With r2SCAN+rVV10 with HSE06 band edges, we obtain for tetragonal AgAlSe₂(110) on top of tetragonal AlInP₂(100) [zincblende (110)], coincidence cell 2 (remark: this method missed its lab check) a valence offset (film less substrate) of -0.35 eV and a conduction offset (film less substrate) of -0.23 eV.
With HSE06 with spin–orbit coupling, we obtain for the interface of Zn₀.₉₃₇₅Cd₀.₀₆₂₅Se with ZnS₀.₁₈₇₅Se₀.₈₁₂₅, (110) orientation, at the in-plane lattice constant of ZnSe an electron barrier from the first layer into the second of 0.025 eV, a hole barrier from the first layer into the second of 0.106 eV, a calculated first layer's gap of 2.235 eV and a calculated second layer's gap of 2.366 eV.
With r²SCAN, we obtain for the interface between MoSi₃ and a-Al₂O₃ (remark: a learned potential made the glass) a work function of the parted electrode of 4.767 eV and a unrelaxed work of separation of 1.329 J/m².
With r²SCAN, we obtain for an a-MgZnO₂/4H-SiC stack (remark: a learned potential made the glass) an insulator density of 4.159 g/cm³ and an insulator's optical permittivity of 3.483.
Calculations on substitutional P on the Ge site at the PtGe₂(100)/Ge(001) interface (incorporated dose: 0.78x10^14 at/cm2) with r²SCAN (remark: the contact is strongly strained; the reference site may not be converged; an idealized interface; this method failed its lab check) yield a segregation energy (from the interior of Ge) of -0.94 eV and a segregation energy (from the interior of PtGe2) of -0.24 eV.
Calculations on an a-Zr₀.₆Sn₀.₄O₂/3C-SiC stack with dielectric-dependent PBE0 (remark: a learned potential made the glass; this method failed its lab check) yield a calculated insulator gap of 4.632 eV.
With r2SCAN+rVV10 with HSE06 band edges, we obtain for orthorhombic ZrSi₂(021) deposited on cubic Mg₂Sn(111) (remark: this method failed a lab check: a barrier's change between two metals on one substrate) an electron barrier of -0.02 eV and a hole barrier of 0.06 eV.
With r2SCAN with HSE06 band edges, we obtain for CoSi on H-terminated diamond(111) (remark: this method failed its lab check) an electron barrier of 4.82 eV and a hole barrier of 0.48 eV.